DFT results

- CaAg3Te3 [R-3]: r2SCAN+rVV10 nearest neighbours (Ag–Te) 2.80 Å, nearest neighbours (Ca–Te) 3.14 Å
- Ga4Pt3RhSr2 [P-4m2]: r²SCAN nearest neighbours (Pt–Ga) 2.51 Å, nearest neighbours (Rh–Ga) 2.51 Å, nearest neighbours (Sr–Ga) 3.31 Å
- Pd14NiCr [Amm2]: r²SCAN nearest neighbours (Ni–Pd) 2.63 Å, nearest neighbours (Cr–Pd) 2.65 Å, nearest neighbours (Pd–Pd) 2.71 Å
- Ru6WV5 [P2/m]: r²SCAN nearest neighbours (V–Ru) 2.53 Å, nearest neighbours (W–Ru) 2.65 Å
- Zn2Au4Ag5 [P2/m]: r²SCAN nearest neighbours (Au–Zn) 2.62 Å, nearest neighbours (Ag–Zn) 2.76 Å, nearest neighbours (Ag–Au) 2.82 Å
- Rh2AuAl8 [C2/m]: r²SCAN nearest neighbours (Al–Al) 2.43 Å, nearest neighbours (Rh–Al) 2.52 Å, nearest neighbours (Au–Al) 2.61 Å
- MgCr2O9P2 [Pnma]: r2SCAN+U nearest neighbours (P–O) 1.49 Å, nearest neighbours (Cr–O) 1.89 Å, nearest neighbours (Mg–O) 2.09 Å
- HfK2Cl6 [P2_1/c]: r2SCAN+rVV10 nearest neighbours (Hf–Cl) 2.45 Å, nearest neighbours (K–Cl) 3.13 Å
- ZnNi6P3 [Cmc2_1]: r²SCAN nearest neighbours (Ni–P) 2.16 Å, nearest neighbours (Ni–Zn) 2.47 Å
- Cd11Ba [I4_1/amd]: r²SCAN nearest neighbours (Cd–Cd) 2.92 Å, nearest neighbours (Ba–Cd) 3.71 Å
- In4Co2Sc3 [P-6]: r²SCAN nearest neighbours (Co–In) 2.63 Å, nearest neighbours (Sc–Co) 2.69 Å, nearest neighbours (In–In) 2.87 Å
- MoMn2CaRa4O12 [R3m]: r2SCAN+U nearest neighbours (Mo–O) 1.83 Å, nearest neighbours (Mn–O) 1.84 Å, nearest neighbours (Ca–O) 2.21 Å, nearest neighbours (Ra–O) 2.83 Å
- C15 Pt2Ho: r²SCAN nearest neighbours (Pt–Pt) 2.69 Å, nearest neighbours (Ho–Pt) 3.16 Å
- ZrCuRbTe3 [P2_1/m]: r2SCAN+rVV10 nearest neighbours (Cu–Te) 2.60 Å, nearest neighbours (Zr–Te) 2.83 Å, nearest neighbours (Rb–Te) 3.56 Å
- Dy5V2O12 [P-1]: r2SCAN+U nearest neighbours (V–O) 1.79 Å, nearest neighbours (Dy–O) 2.27 Å
- LiBa2As2 [C2/m]: r2SCAN+rVV10 nearest neighbours (As–As) 2.50 Å, nearest neighbours (Li–As) 2.52 Å, nearest neighbours (Ba–As) 3.33 Å